First-principles data

| Formula | Symmetry | System | Method | Theoretical band-gap energy [eV] |
|---|---|---|---|---|
| MgRhCuZn | #47 | - | LDA (VWN) | 0.00 |
| Ca2PbCl6 | #163 | - | rev-vdW-DF2 | 4.21 |
| C17Fe5PdO16 | #2 | - | HSE06+D3 | 2.49 |
| ordered Ba0.5Sr0.5Zn | #160 | - | SOGGA | 0.00 |
| Gd2HfN2S2 | #139 | - | DFT-PBEsol | 0.37 |
| Ga4NP2As | #8 | - | HSE12 | 0.71 |
| InSbSe2 | P4/mmm | - | DFT (LDA) | 0.00 |
| Co3AgCu4 | #8 | +1.12% shear, axes [100] and [010] | DFT-PBEsol | 0.00 |